Calculated properties

r2SCAN+rVV10 run on AgBi₇Sb₂₄Se₄₈ (space group Cm, no. 8) finished: net spin moment = 0.0 Bohr magnetons per atom
r2SCAN run on Zn₂Mo₃O₈ (space group P6₃mc, no. 186) finished: net spin moment = 0.0 Bohr magnetons per atom
r2SCAN+rVV10 run on SrPb₂(BO₃)₂ (space group P3̄, no. 147) finished: net spin moment = 0.0 Bohr magnetons per atom
r2SCAN run on GaSiSe (space group R3̄m, no. 166) finished: net spin moment = 0.0 Bohr magnetons per atom
r2SCAN+U run on Li₅Ni₃Mn₂O₁₀ (space group P1̄, no. 2) finished: net spin moment = 0.1 Bohr magnetons per atom
r2SCAN+rVV10 run on Cu₆AuGe (space group P6̄m2, no. 187) finished: net spin moment = 0.0 Bohr magnetons per atom
r2SCAN run on Cu₆Zn₃Sn₃Se₄S₈ (space group Cm, no. 8) finished: net spin moment = 0.0 Bohr magnetons per atom
r2SCAN+rVV10 run on Sc₄GeS₃ (space group I4/mmm, no. 139) finished: net spin moment = 0.0 Bohr magnetons per atom
r2SCAN+rVV10 run on Cs₂NbSeBr₅ (space group I4mm, no. 107) finished: net spin moment = 0.0 Bohr magnetons per atom
rev-vdW-DF2 run on rock salt GeTe finished: net spin moment = 0.0 Bohr magnetons per atom
r2SCAN run on SmCuAl3 (space group I4mm) (remark: 4f moments left out) finished: net spin moment = 0.0 Bohr magnetons per atom
r2SCAN run on Nd₃Te₂ (space group Pnma, no. 62) (remark: 4f moments left out) finished: net spin moment = 0.0 Bohr magnetons per atom
HSE06 run on BaSr₃Ga₈(SeO₃)₁₆ (space group P1, no. 1) finished: net spin moment = 0.0 Bohr magnetons per atom
HSE06 run on zircon-type HoPO₄ (remark: 4f moments left out) finished: net spin moment = 0.0 Bohr magnetons per atom
HSEsol run on CaHg₇Zn₂₄Se₃₂ (space group Cm, no. 8) finished: net spin moment = 0.0 Bohr magnetons per atom
HSE06+D3 run on Bi4O7 (space group P-1) finished: net spin moment = 0.0 Bohr magnetons per atom